Computed values

## amorphous InGaZnO4 of low density (5.24 g/cm³), Zn atom (bonded to 4 O; 2.61 Å from the defect) at interstitial H (charge -1; as H on metal; nearest metals Zn at 1.6 Å, Zn at 2.6 Å, Ga at 2.7 Å, Zn at 3.1 Å and In at 3.1 Å)
r²SCAN results
remark: not checked against measurements; a learned potential made the glass; usually not the lowest form at this charge; without the cell's charged background, about 0.2 eV higher per unit of positive charge; with the core hole its sign may differ
initial-state zinc 1s core-electron binding energy minus its mean value in the film without defects: -0.11 eV
initial-state ΔBE(Zn 1s) vs. the same atom without the defect: -0.03 eV